Simulation summary

At the HSE06 ΔSCF on r²SCAN+rVV10 geometries level, a surface Hf atom (bonded to 5 O and N, and to F of the adsorbate; 1.3 Å below the adsorbate-free surface's top heavy atom) beside intact adsorbed SiF4 on aminated m-HfO2(001) surface with bridging NH2 and bridging OH coverages of 3.8 and 3.8 nm⁻², respectively (adsorption density 0.95 nm⁻²) (remark: its lab check passed, but had no case like this; the surface is metastable, as it has a lower form; less sure for a transition metal in a compound) shows a Hf 4f7/2 BE shift from the substrate signal of 0.23 eV.